DFT results

trigonal Zr₄S₂Se₅Te [P3m1, #156], point defect Sb(Te), 1 in 4 by GFN1-xTB (tight binding) → DOS near EF (about ±0.4 eV) 0.589 states/eV per atom
orthorhombic CrCoB [Fmmm, #69] by HSE → DOS near EF (about ±0.4 eV) 0.332 states/eV per atom, electron spin polarization in an energy window around EF -15.90 %, maximum local spin moment 1.783 μB
monoclinic Zr₄Nb₂C₃N₃ [C2/m, #12], neutral point defect Va(Nb), 36-atom cell by BEEF-vdW → DOS near EF (about ±0.4 eV) 0.224 states/eV per atom
monoclinic TaNb₃Al₁₂ [P2/m, #10], point defect Ge(Al) (site 1 of 6), 1 in 24 by r²SCAN-L → DOS near EF (about ±0.4 eV) 0.209 states/eV per atom
hexagonal ScO [P6₃/mmc, #194], point defect N(O), 1 in 18 by r²SCAN → DOS near EF (about ±0.4 eV) 0.307 states/eV per atom
rhombohedral Zr₂V₃W [R-3m, #166], neutral point defect Va(V), 24-atom cell by r²SCAN → DOS near EF (about ±0.4 eV) 1.306 states/eV per atom
triclinic Mn₂TiSe₄ [P1, #1], point defect I(Se) (next to 3 Mn and 1 Ti), 1 in 20 by GGA-PBEsol → DOS near EF (about ±0.4 eV) 0.640 states/eV per atom, electron spin polarization in an energy window around EF -16.93 %, net spin magnetization integrated over the cell 31.72 μB, maximum local spin moment 3.656 μB
trigonal Pt₃CuAl₆ [P3m1, #156], neutral point defect Bᵢ, 40-atom cell by DFT-LDA → DOS near EF (about ±0.4 eV) 0.192 states/eV per atom
monoclinic Sc₅SbSe₅ [C2/m, #12] by DFT-LDA → DOS near EF (about ±0.4 eV) 0.398 states/eV per atom
SrLaSi4 [I-4m2], Ba substituting for Sr, 1 in 9 by HSE → DOS near EF (about ±0.4 eV) 0.259 states/eV per atom
trigonal Mo₂V₂S₅Te₃ [P3m1, #156], point defect Bi(Te) (site 1 of 3), 1 in 9 by HSE → DOS near EF (about ±0.4 eV) 0.181 states/eV per atom, electron spin polarization in an energy window around EF 17.30 %, net spin magnetization integrated over the cell 6.482 μB, maximum local spin moment 1.272 μB
enargite-type Cu₃SbS₄, point defect Te(Sb), 1 in 4 by r²SCAN → DOS near EF (about ±0.4 eV) 0.316 states/eV per atom